Crystal, Symmetry, Theory, Shear modulus (Hill average) [GPa], Young's modulus (Hill average) [GPa], Poisson's ratio (Hill average), Longitudinal speed of sound in a polycrystal [km/s], Transverse speed of sound in a polycrystal [km/s], Elastic Debye temperature [K]
Sn4Ga2S, C2/m, PET-OMat-S (machine-learned potential), 10.52, 28.93, 0.375, 2.908, 1.301, 150.1